First-principles data

Formula & System & Functional & on-site magnetic moment of V in the -1 charge state, integrated over the PAW sphere [Bohr magnetons] \\
\hline
Y3Al5O12 garnet & substitutional vanadium on the yttrium site & r2SCAN & 2.64 \\